β-LaSc3(BO3)4 [R32]; r²SCAN+U; formation energy -3.4 eV per atom
MnCoGe [P6_3mc]; r²SCAN; formation energy -0.2 eV per atom
orthorhombic NiGe [Pnma]; r²SCAN; formation energy -0.3 eV per atom
Hg6Sb5Br7 [Pa-3]; r²SCAN+rVV10; formation energy -0.4 eV per atom
Ba2YbSbO6 [Fm-3m]; r²SCAN; formation energy -2.9 eV per atom
Pr4AgTe3 [Cmmm]; r²SCAN+rVV10; formation energy -1.3 eV per atom
Sc5GeTe4 [I4/m]; r²SCAN+rVV10; formation energy -1.3 eV per atom
La5Pd2Al3 [Cmcm]; r²SCAN; formation energy -0.6 eV per atom
α-V2O5; r²SCAN+rVV10; formation energy -2.5 eV per atom; vs measured: formation enthalpy = -370.6 kcal/mol (298.15 K)
Cs2SnTe4 [Pnma]; HSE06+D3; formation energy -0.7 eV per atom
NbVCr [Imma]; r²SCAN; formation energy 0.0 eV per atom
ZnInON [Pca2_1]; r²SCAN; formation energy -0.8 eV per atom
BiCu3Ni4O12 [Im-3]; r²SCAN; formation energy -0.9 eV per atom
VPd [P4/mmm]; PBEsol; formation energy -0.2 eV per atom
antiperovskite Li3OBr [Pm-3m]; r²SCAN; formation energy -1.8 eV per atom
mullite-type Bi2Ga2Al2O9; r²SCAN+U; formation energy -2.3 eV per atom